Relaxed structures from a DFT study of the aqueous equilibrium [Pt(SO4)(H2O)3] ⇌ [Pt(SO4)(OH)(H2O)2]⁻ + H⁺; ligand, in any protonation state: sulfate

They can include metastable forms and fragments. Learned potentials proposed many of the starting structures.

A dissolved species (5 H, 7 O, 1 Pt and 1 S atoms, charge -1, singlet), relaxed in B3LYP-D4 in a continuum of water:
14
pbc="F F F"
Pt -0.066 0.758 0.226
O -1.654 -3.115 -0.855
S -0.652 -2.058 -0.982
O -1.183 -0.893 -0.095
O -0.496 -1.576 -2.356
O 0.658 -2.476 -0.41
O 1.554 -0.41 0.887
O 1.023 2.491 0.585
O -1.548 1.901 -0.433
H -2.263 1.309 -0.711
H 0.541 3.282 0.28
H 1.532 -0.537 1.851
H 1.183 2.633 1.535
H 1.373 -1.31 0.477

A dissolved species (3 H, 6 O, 1 Pt and 1 S atoms, charge -1, singlet), relaxed in B3LYP-D4 in a continuum of water:
11
pbc="F F F"
Pt -0.012 -0.393 -0.209
O -1.373 0.583 0.963
S -0.838 2.025 0.727
O 0.329 1.686 -0.214
O -0.362 2.597 1.971
O -1.839 2.831 0.055
O -0.578 -2.304 -0.086
O 1.419 -1.208 -1.464
H 1.291 -2.176 -1.399
H -0.364 -2.604 0.812
H 2.327 -1.037 -1.155

A dissolved species (5 H, 7 O, 1 Pt and 1 S atoms, charge -1, singlet), relaxed in B3LYP-D4 in a continuum of water:
14
pbc="F F F"
Pt 0.162 -0.78 -0.127
O -0.866 2.449 -0.346
S -1.248 1.796 0.936
O -1.379 0.273 0.644
O -2.578 2.215 1.375
O -0.216 1.996 1.957
O 0.386 0.612 -1.692
O -0.04 -2.122 1.321
O 1.706 -1.927 -0.913
H -0.033 1.452 -1.328
H 1.321 0.821 -1.856
H -0.669 -1.755 1.961
H 2.045 -2.568 -0.261
H 1.409 -2.461 -1.672

A dissolved species (5 H, 7 O, 1 Pt and 1 S atoms, charge -1, singlet), relaxed in B3LYP-D4 in a continuum of water:
14
pbc="F F F"
Pt -0.123 0.693 0.399
O 0.662 -2.482 -0.534
S -0.695 -2.06 -0.98
O -1.187 -0.985 0.032
O -1.659 -3.153 -0.872
O -0.646 -1.465 -2.318
O 1.652 -0.407 0.665
O 0.904 2.448 0.822
O -1.78 1.763 0.184
H -2.462 1.165 -0.159
H 0.379 3.236 0.587
H 1.465 -1.286 0.211
H 1.092 2.535 1.774
H 2.397 -0.004 0.188

A dissolved species (5 H, 7 O, 1 Pt and 1 S atoms, charge -1, singlet), relaxed in B3LYP-D4 in a continuum of water:
14
pbc="F F F"
Pt -0.08 -0.847 -0.122
O -0.788 2.482 0.927
S 0.623 2.111 0.768
O 0.788 0.609 1.077
O 1.06 2.311 -0.649
O 1.505 2.822 1.694
O -0.941 -2.308 -1.173
O 0.528 0.109 -1.823
O -0.627 -1.859 1.586
H -0.277 -2.655 -1.789
H 0.753 1.059 -1.527
H -0.197 0.17 -2.47
H -1.225 -1.339 2.154
H -1.121 -2.666 1.345

A dissolved species (5 H, 7 O, 1 Pt and 1 S atoms, charge -1, singlet), relaxed in B3LYP-D4 in a continuum of water:
14
pbc="F F F"
Pt -0.143 -0.878 -0.228
O -0.852 2.306 1.207
S 0.548 1.987 0.91
O 0.765 0.468 1.061
O 0.877 2.332 -0.508
O 1.484 2.628 1.836
O -0.991 -2.282 -1.367
O 0.409 0.216 -1.863
O -0.705 -1.984 1.42
H -0.952 -1.988 -2.29
H 1.214 -0.148 -2.271
H 0.654 1.13 -1.481
H -0.697 -1.449 2.235
H -1.61 -2.339 1.341

A dissolved species (5 H, 7 O, 1 Pt and 1 S atoms, charge -1, singlet), relaxed in B3LYP-D4 in a continuum of water:
14
pbc="F F F"
Pt -0.042 -0.858 -0.223
O -0.977 2.418 0.802
S 0.455 2.14 0.646
O 0.72 0.654 0.971
O 0.881 2.354 -0.772
O 1.287 2.915 1.567
O -0.696 -2.359 -1.368
O 0.598 0.084 -1.922
O -0.699 -1.799 1.487
H -1.386 -2.832 -0.878
H 0.725 1.055 -1.644
H -0.087 0.068 -2.613
H -0.195 -2.612 1.677
H -0.584 -1.228 2.269

A dissolved species (5 H, 7 O, 1 Pt and 1 S atoms, charge -1, singlet), relaxed in B3LYP-D4 in a continuum of water:
14
pbc="F F F"
Pt -0.085 -0.725 -0.495
O -0.96 2.538 0.624
S 0.166 1.873 1.288
O 0.872 0.943 0.279
O 1.184 2.813 1.759
O -0.32 1.006 2.406
O -0.93 -2.378 -1.231
O 0.506 -0.125 -2.375
O -0.746 -1.291 1.358
H -0.978 -2.292 -2.195
H 1.22 -0.689 -2.728
H 0.871 0.779 -2.357
H -0.18 -1.989 1.731
H -0.619 -0.462 1.936

A dissolved species with 12 outer waters (29 H, 19 O, 1 Pt and 1 S atoms, charge -1, singlet), relaxed in B3LYP-D4 in a continuum of water:
50
pbc="F F F"
Pt 0.694 -0.207 1.081
O 1.734 -2.733 -1.068
S 0.262 -2.506 -1.02
O -0.074 -1.957 0.368
O -0.475 -3.764 -1.144
O -0.133 -1.524 -2.045
O 2.613 -0.57 0.35
O 1.437 1.53 1.89
O -1.125 0.294 1.761
H -1.795 -0.374 1.505
H 1.331 2.244 1.185
H 2.564 -1.379 -0.21
H 0.852 1.8 2.653
H 2.803 0.197 -0.289
O 3.353 -2.237 -3.282
H 4.248 -2.103 -2.936
H 2.814 -2.485 -2.498
O -0.437 1.848 3.778
H -0.918 2.689 3.751
H -0.916 1.246 3.143
O -3.279 -1.232 0.688
H -3.043 -0.828 -0.183
H -3.15 -2.202 0.566
O -1.581 2.192 -0.065
H -2.294 2.788 0.208
H -1.464 1.537 0.687
O 1.338 5.852 0.086
H 1.107 6.197 0.963
H 0.781 6.357 -0.527
O 1.003 3.133 -0.128
H 0.04 2.919 -0.198
H 1.081 4.114 -0.048
O 2.891 1.435 -1.303
H 2.473 1.02 -2.101
H 2.228 2.08 -0.969
O -5.77 -0.485 1.537
H -5.623 -0.068 2.398
H -4.868 -0.761 1.235
O 1.757 0.062 -3.38
H 2.424 -0.653 -3.486
H 1.027 -0.401 -2.916
O -2.438 0.022 -1.637
H -2.133 0.843 -1.192
H -1.62 -0.491 -1.811
O -2.866 -3.947 0.262
H -2.686 -4.42 1.088
H -2.006 -3.937 -0.216
O 2.799 -4.064 1.192
H 2.434 -3.647 0.383
H 2.604 -3.423 1.892

A dissolved species with 12 outer waters (29 H, 19 O, 1 Pt and 1 S atoms, charge -1, singlet), relaxed in B3LYP-D4 in a continuum of water:
50
pbc="F F F"
Pt 0.334 0.631 -0.022
O 0.419 -2.49 -1.534
S -0.595 -1.552 -2.1
O -1.011 -0.613 -0.93
O -1.812 -2.245 -2.493
O -0.006 -0.738 -3.165
O 1.662 -0.946 0.284
O 1.62 1.84 1.027
O -0.897 2.192 -0.297
H -1.329 2.118 -1.174
H 1.433 2.798 0.809
H 1.346 -1.69 -0.29
H 1.384 1.716 1.997
H 2.556 -0.666 -0.108
O 2.815 -0.633 -3.345
H 2.918 -1.611 -3.319
H 1.843 -0.521 -3.272
O -1.685 0.459 3.228
H -1.667 -0.381 2.716
H -2.174 1.076 2.633
O 3.858 -0.186 -0.889
H 3.517 -0.257 -1.822
H 3.994 0.761 -0.734
O 0.854 1.271 3.48
H -0.113 1.021 3.421
H 0.939 1.886 4.224
O -0.259 -4.092 0.713
H -0.791 -3.403 1.161
H 0 -3.65 -0.12
O -3.713 0.253 -0.798
H -2.837 -0.181 -0.837
H -3.635 0.844 -0.018
O 0.733 4.197 0.172
H -0.013 3.576 -0.08
H 0.373 4.77 0.866
O 1.916 -1.327 3.095
H 1.846 -1.301 2.121
H 1.609 -0.437 3.364
O -2.954 1.974 1.316
H -2.155 2.136 0.722
H -3.353 2.842 1.476
O 2.627 -3.398 -2.964
H 3.256 -3.754 -2.319
H 1.828 -3.169 -2.438
O -2.509 1.974 -2.652
H -3.011 2.79 -2.793
H -3.092 1.41 -2.092
O -1.777 -1.819 1.567
H -2.715 -2.058 1.516
H -1.575 -1.416 0.697
